DFT results

Crystal  Case  Method  Result
intermediate in the aqueous cleavage of the Si-C bond of Si(CH3)2(OH)-CH3 (a cluster model of a low-k organosilicate) by HF  3 further explicit waters, etchant at 1 mol/L, dissociative path; at this point: with the bond broken and nothing in its place  ωB97M-V/SMD//B3LYP-D4  WBI(Si–C_leaving) 0.04; intrinsic atomic orbital partial charge on the central silicon atom 1.72 e; leaving-carbon IAO charge -0.68 e
second transition state in the aqueous cleavage of the Si-C bond of SiF3-CH3 (a cluster model of a low-k organosilicate) by HF2⁻  3 further explicit waters, etchant at 1 mol/L, associative path; at this point: Si-F forms and H transfer  ωB97M-V/SMD//B3LYP-D4  WBI(Si–C_leaving) 0.73; intrinsic atomic orbital partial charge on the central silicon atom 1.92 e; leaving-carbon IAO charge -0.94 e; Wiberg bond index of the forming Si–F bond 0.21